When a Zn atom (bonded to 4 O and 1 H; to 4 O without the defect; 2.19 Å from the defect) at interstitial H (charge -1; as H on metal; nearest metals Ga at 1.6 Å, Zn at 2.2 Å, Ga at 2.5 Å, Zn at 2.9 Å and Zn at 3.0 Å) in amorphous Ga-Zn oxide (Ga:Zn = 1:1) is calculated with HSE06 on r²SCAN geometries (remark: such values missed their lab check; a learned potential made the glass; usually not the lowest form at this charge), the quadrupole coupling C_Q of ⁶⁷Zn is -19.5 MHz. We ran HSE06 on r²SCAN geometries on a Zn atom (bonded to 4 O at 1.91 to 2.37 Å) in amorphous Ga-Zn oxide (Ga:Zn = 1:2) (defect-free, quenched sample 3) (remark: such values missed their lab check; a learned potential made the glass) and found that its quadrupole coupling C_Q of ⁶⁷Zn is 40.3 MHz. We ran HSE06 on r²SCAN geometries on a Zn atom (bonded to 5 O; to 6 O without the defect; 2.65 Å from the defect) at an O vacancy (charge 0; the missing O was bonded to 2 Ga and 1 Zn; nearest metals Ga at 1.6 Å, Ga at 1.9 Å, Zn at 2.6 Å, Ga at 3.0 Å and Ga at 3.1 Å) in amorphous phase of In-Ga-Zn-O with 1:2:1 cation stoichiometry (remark: such values missed their lab check; a learned potential made the glass) and found that its quadrupole coupling C_Q of ⁶⁷Zn is -16.7 MHz. When a Zn atom (bonded to 4 O; 2.71 Å from the defect) at interstitial H (charge +1; as a hydroxyl; nearest metals Zn at 2.4 Å, In at 2.5 Å, Zn at 2.5 Å, Ga at 2.6 Å and Zn at 2.7 Å) in amorphous phase of In-Ga-Zn-O with 3:2:1 cation stoichiometry is calculated with DFT-r2SCAN (remark: such values missed their lab check; a learned potential made the glass), the quadrupole coupling C_Q of ⁶⁷Zn is 19.4 MHz and the field-gradient asymmetry η is 0.57.